Computed values

Compound, Symmetry, System, Functional, Remark, Result
rock salt ZrN, No. 225, "interstitial B (B_i), in the lowest form on its migration path", DFT (PBEsol), a rival form or path lies close; not checked against measurements, "P_min, lowest principal value of the elastic dipole tensor Pij (P > 0 for expansion) 12.9 eV; second-largest principal component of the elastic dipole tensor (positive if the defect expands the lattice) 26.1 eV; maximum eigenvalue of the elastic dipole tensor Pij (positive = expansive) 26.1 eV"
surface step Mo(CH3)Cl4* + H* → MoCl4* + CH4* on the (321) face of molybdenum, -, -, r2SCAN+rVV10//rev-vdW-DF2, this method puts whole depositions too far uphill, reaction energy at infinite separation of the adsorbed species -0.34 eV
single N-for-W substitution 5.1 Å under the terminating Si plane of tetragonal WSi2(112), -, N relaxes off the site, rev-vdW-DF2, this method missed its lab check on pure metals, "ΔE_sub (N from NH3(g) − 3/2 H2(g), W to W(s)) 4.31 eV"
a free-standing (111) film of 5 cation layers cut from non-polar orthorhombic (Pbcn) HfO2, -, "indexed on a 4.9 × 5.7 × 5.2 Å cell, with 4 H2O taken up on each face per 48 Å² cell", r2SCAN+rVV10, not checked against measurements; some molecules are loosely bound and turn easily; sensitive to the arrangement of H, "vertical distance from cation layer 1 to cation layer 2, counted from the face where the vacuum level is higher 3.025 Å; vertical distance from cation layer 2 to cation layer 3, counted from the face where the vacuum level is higher 3.029 Å; vertical distance from cation layer 3 to cation layer 4, counted from the face where the vacuum level is higher 3.025 Å; vertical distance from cation layer 4 to cation layer 5, counted from the face where the vacuum level is higher 3.030 Å"
gaseous BiF3, -, -, PBE0-D3(BJ), -, "μ 5.01 D; highest occupied molecular orbital (HOMO) energy -10.14 eV; calculated HOMO–LUMO gap 8.35 eV; zero-point vibrational energy (ZPVE) 13.8 kJ/mol; standard absolute molar entropy, 298 K 315 J/(mol K); harmonic ν̃ of the most intense IR band 581 cm⁻¹"
neutral Ti–O bond hydrolysis in Ti(OH)2F–OTi(OH)3 (TiO2 cluster model) in water, -, "3 further explicit waters, in pure water, hydrolysis", PBE0-D3(BJ)/SMD//B3LYP-D4, "this method missed its lab check; the change with temperature is unreliable; the metal has fewer neighbors than in many solids, so may react far more easily than its film; the metal may hold too few waters; ωB97M-V's barriers on metals are below measured ones; forms with a further bridge, which can be much lower, were left out", "log₁₀(k_TST/s⁻¹) per bond (pure H₂O, 80 °C) 5.9; log₁₀(k_TST/s⁻¹) per bond (pure H₂O, 160 °C) 5.4"
oxidative attack of aqueous HO2⁻ on the Si–Ge bond of the SiH(GeH3)(OH)–GeH3 cluster model of SiGe, -, "3 further explicit waters, etchant at 1 mol/L, multistep oxidation", LC-ωPBE-D3(BJ)/SMD//B3LYP-D4, this method missed its lab check; the change with temperature is unreliable; ωB97M-V's barriers for Ge and SiGe are far above those from measured etch rates, log10 of the Eyring rate constant per bond (s⁻¹) at 80 °C and 1 M etchant 4.7
hexagonal Pd2Ge, P-62m, r2SCAN structure, DFT (PBEsol), -, average Fermi velocity 7.80 ×10⁵ m/s
NH3 adsorbed on Ru(0001) precovered with 2.0 tmm per nm², -, "1.02 nm² cell, tmm: trimethylenemethane", RPBE//rev-vdW-DF2, the same calculation in rev-vdW-DF2 missed its lab check on clean surfaces, "adsorption energy, with more negative values meaning stronger binding -0.32 eV; ΔΔE_ads vs. clean surface (positive = weaker binding) 0.32 eV"
"bare Si(100), with buckled dimers (p(2×2)) versus amorphous Si2N2O with 1.7 NH2, 3.4 OH and 3.4 NH per nm²", -, "initial uptake of (tert-butyl)phosphine with no inhibitor, precursor at 10 Pa", transition-state theory on rev-vdW-DF2//r2SCAN+rVV10 (no better than guessing on published processes), "this method missed its lab check on sticking probabilities; first steps on ideal surfaces, not a film's selectivity; one patch of a glass that a learned potential made; the limits are for a further step that takes 1 s or no time; the slab has a lower form; this approach missed its lab check on selectivity; uptake on bare Si may be too low", "lower bound for the base-10 logarithm of the ratio of uptake rates on clean, unterminated Si versus Si2N2O at 400 °C 13.1; lower bound for the base-10 logarithm of the ratio of uptake rates on clean, unterminated Si versus Si2N2O at 500 °C 10.2; lower bound for the base-10 logarithm of the ratio of uptake rates on clean, unterminated Si versus Si2N2O at 600 °C 9.1; log10 uptake rate ratio (bare Si/Si2N2O, 400 °C, upper bound) 16.4; log10 uptake rate ratio (bare Si/Si2N2O, 500 °C, upper bound) 16.1; log10 uptake rate ratio (bare Si/Si2N2O, 600 °C, upper bound) 14.7"
loss of Cl⁻ from TiCl3(NCO) on gas-phase electron attachment to leave neutral TiCl2(NCO), -, -, ωB97M-V//ωB97X-D3(BJ), not checked against measurements, reaction threshold energy from thermochemistry at 0 K 0.09 eV
"thermal ALD of Ir on Ir(111) from Ir(acac)(CO)2, then H2", -, "doses: 10 Pa for 2 s then 100 Pa for 10 s, with 5 s purges, acac: acetylacetonate", a mean-field microkinetic model on r2SCAN+rVV10//rev-vdW-DF2 (worse than guessing on published processes), "this model missed its lab check; the model has no sink for the precursor's carbon, so any that stays limits growth; no growth of Ir, with solid C favoured; that may be false, as this functional puts deposition too far uphill", net number of Ir atoms deposited per unit area per cycle at 100 °C 0.00 atoms/nm²
"InGaZnO4 (amorphous, quench rate = 270 K/ps)", -, "mean spectrum of 32 random O atoms, defect-free, 1 eV broadening, energy scale calibrated to ZnO's measured peak", r2SCAN with a full core hole, not checked against measurements; a learned potential made the glass, σ_peak of the O K-edge absorption (single peak) 0.92 Mb
gaseous SOCl, -, name: chlorooxosulfur, B2GP-PLYP-D3(BJ)//ωB97X-D3(BJ), a ground state's spin is unsure, EA_ad 1.90 eV
a-InGaZnO (In:Ga:Zn = 5:1:6), -, "O atom (bonded to 1 In and 2 Zn; to 1 In and 3 Zn without the defect; 2.85 Å from the defect) at interstitial H (charge +1; as a hydroxyl; nearest metals Zn at 2.4 Å, Zn at 2.6 Å, In at 2.7 Å, In at 2.9 Å and Zn at 3.0 Å)", LAK on r2SCAN geometries, "such values missed their lab check; a learned potential made the glass; the sign means little, as η is near 1", ¹⁷O QCC (C_Q) -2.59 MHz
"bare, unpassivated (110) NiAl", -, "surface Al atom (bonded to 6 Ni and 2 Al, and to F of the adsorbate; 0.1 Å above the adsorbate-free surface's top heavy atom) beside reacted hexafluorobutadiene (split into 2 × F (on Al) and C4F4 (on Al and Ni)), coverage 1.08 per nm²", RPBE ΔSCF on r2SCAN+rVV10 geometries, "its lab check passed, but had no case like this; its calibration, in a metal, may not carry over; other products may be lower", BE(Al 2p3/2) relative to the Fermi edge with single-line experimental calibration 72.88 eV